When SrW2O6 in C2/m is calculated with r2SCAN, the shear modulus G is 50 GPa and the Young's modulus of elasticity is 131 GPa.
When AgVTeO5 in P21/c is calculated with r2SCAN+U, the shear modulus G is 19 GPa and the Young's modulus of elasticity is 49 GPa.
When H2S5 in C2/c is calculated with r2SCAN+D4, the shear modulus G is 4 GPa and the Young's modulus of elasticity is 11 GPa.
We ran r2SCAN on NbNi15Sb4 in P4/mmm and found that its shear modulus G is 75 GPa and its Young's modulus of elasticity is 199 GPa.
When Zn2TiON2 in Cmc21 is calculated with r2SCAN, the shear modulus G is 51 GPa and the Young's modulus of elasticity is 135 GPa.
When YScO2(O2) in Cm is calculated with r2SCAN, the shear modulus G is 75 GPa and the Young's modulus of elasticity is 196 GPa.
When Ti2PdC in P63/mmc is calculated with r2SCAN, the shear modulus G is 62 GPa and the Young's modulus of elasticity is 167 GPa.
We ran r2SCAN on InZr3N2 in P63/mmc and found that its shear modulus G is 103 GPa and its Young's modulus of elasticity is 258 GPa.
We ran r2SCAN on CeCoSi3 in I4mm and found that its shear modulus G is 77.1 GPa and its Young's modulus of elasticity is 190 GPa.
We ran r2SCAN on Cu4P3Se4 in P-1 and found that its shear modulus G is 24 GPa and its Young's modulus of elasticity is 61 GPa.
We ran r2SCAN+U on double perovskite Ba2NiWO6 and found that its shear modulus G is 77 GPa and its Young's modulus of elasticity is 196 GPa.
We ran r2SCAN on ScIrO4 in P2/c and found that its shear modulus G is 74 GPa and its Young's modulus of elasticity is 198 GPa.
When Sc3AlN in Pm-3m is calculated with r2SCAN, the shear modulus G is 94 GPa and the Young's modulus of elasticity is 222 GPa. In experiments on Sc3AlN (Pm-3m), the Young's modulus is 249 GPa (cubic).
When GdNi2B2 in C2/c is calculated with r2SCAN, the shear modulus G is 70 GPa and the Young's modulus of elasticity is 184 GPa.
When Hf3ZrN4 in Pm-3m is calculated with r2SCAN, the shear modulus G is 163 GPa and the Young's modulus of elasticity is 409 GPa.
When Mg2Cd2TeSe3 in C2 is calculated with r2SCAN, the shear modulus G is 16 GPa and the Young's modulus of elasticity is 42 GPa.
When Cd4TeSe3 in P-43m is calculated with r2SCAN+rVV10, the shear modulus G is 14 GPa and the Young's modulus of elasticity is 39 GPa.
When LiCl·H2O in Cmcm is calculated with r2SCAN+rVV10, the shear modulus G is 18 GPa and the Young's modulus of elasticity is 45 GPa.
We ran r2SCAN on Ti3MnB4 in Pm and found that its shear modulus G is 192 GPa and its Young's modulus of elasticity is 432 GPa.
We ran r2SCAN on KMn2N2 in I4/mmm and found that its shear modulus G is 23 GPa and its Young's modulus of elasticity is 60 GPa.
We ran r2SCAN on Zr6PdZn in I4/mmm and found that its shear modulus G is 45 GPa and its Young's modulus of elasticity is 118 GPa.
We ran r2SCAN on CaMgFe4 in F-43m and found that its shear modulus G is 38 GPa and its Young's modulus of elasticity is 99 GPa.
We ran r2SCAN on GaTi3N2 in P63/mmc and found that its shear modulus G is 128 GPa and its Young's modulus of elasticity is 315 GPa.
When hexagonal Mn3Sn in P63/mmc is calculated with r2SCAN, the shear modulus G is 48 GPa and the Young's modulus of elasticity is 120 GPa.